bare β-Ga2O3(010), surface Ga atom (bonded to H and 3 O; 0.1 Å above the adsorbate-free surface's top heavy atom) beside reacted H2 (split into H (on Ga) and H (on O)), coverage 0.73 per nm²
functional: r2SCAN ΔSCF on r2SCAN+rVV10 geometries
remark: its lab check passed, but had no case like this; the surface is metastable, as it has a lower form; other products may be lower
Ga 2p3/2 chemical shift referenced to the substrate's own Ga 2p3/2 line: -0.76 eV
Ga 2p3/2 CLS in the initial-state approximation, relative to the substrate peak: -0.64 eV
final-state contribution to the Ga 2p3/2 core-level shift relative to the substrate peak: -0.12 eV

bare GaAs(110), surface Ga atom (bonded to 3 As, and to O of the adsorbate; 0.3 Å below the adsorbate-free surface's top heavy atom) beside the adsorbed product of the step MeOH → OMe* + H* (MeOH dissociates at a bond to H), coverage 0.74 per nm²
functional: PBEsol ΔSCF on r2SCAN+rVV10 geometries
remark: its lab check passed, but had no case like this; the product may have lower forms
Ga 2p3/2 chemical shift referenced to the substrate's own Ga 2p3/2 line: -0.19 eV